Computed values

tetragonal Fe5Cr4 (I4/mmm, no. 139), Co dopant on a Cr site, 1/12 substitution
functional: r2SCAN+rVV10
remark: doubtful
density of electronic states g(E) within roughly 0.4 eV on either side of the Fermi level: 0.596 states/eV per atom
spin polarization near the Fermi level: -0.43 %
net spin magnetisation per cell: 37.2 Bohr magnetons
highest spin magnetic moment among all atomic sites: 2.765 Bohr magnetons

orthorhombic NiHf2Si3 (Fmmm, no. 69)
functional: optPBE-vdW
density of electronic states g(E) within roughly 0.4 eV on either side of the Fermi level: 0.276 states/eV per atom

orthorhombic In3Fe2Sr (Cmcm, no. 63)
functional: r2SCAN
remark: not the ground state
density of electronic states g(E) within roughly 0.4 eV on either side of the Fermi level: 0.619 states/eV per atom
spin polarization near the Fermi level: -42.94 %
highest spin magnetic moment among all atomic sites: 2.837 Bohr magnetons

CrZn7Ir (Imm2)
functional: PBEsol
density of electronic states g(E) within roughly 0.4 eV on either side of the Fermi level: 0.443 states/eV per atom
spin polarization near the Fermi level: 3.27 %
highest spin magnetic moment among all atomic sites: 2.540 Bohr magnetons
CrIr8–CrZn8 mixing energy (I4/mmm endmembers as reference): -43.09 meV/atom